Simulation summary

| Crystal | System | Method | Remark | Result |
|---|---|---|---|---|
| bare θ-TaN(0001), ending in Ta | surface Ta atom (bonded to 3 N and H, and to C and Si of the adsorbate; level with the adsorbate-free surface's top heavy atom; one of 2 alike) beside reacted SiMe3Cl (split into C2H6Si (on Ta), CH3 (on Ta) and Cl (on Ta)), coverage 1.12 per nm² | PBEsol ΔSCF on r2SCAN+rVV10 geometries | its lab check passed, but had no case like this; the surface is metastable, as it has a lower form; its calibration, in a metal, may not carry over; other products may be lower | core-level Ta 4f7/2 binding energy (from the Fermi level, calibrated to one measured line) 22.68 eV |
| bare Ta(110) | surface Ta atom (bonded to H and 10 Ta; level with the adsorbate-free surface's top heavy atom; one of 3 alike) beside reacted SiH3(NiPr2) (split into C6H14NSi (on Ta) and 3 × H (on Ta)), coverage 0.81 per nm² | RPBE ΔSCF on r2SCAN+rVV10 geometries | its lab check passed, but had no case like this; other products may be lower | core-level Ta 4f7/2 binding energy (from the Fermi level, calibrated to one measured line) 21.85 eV; core-level Ta 4f7/2 binding-energy shift (relative to the substrate's own line) 0.28 eV |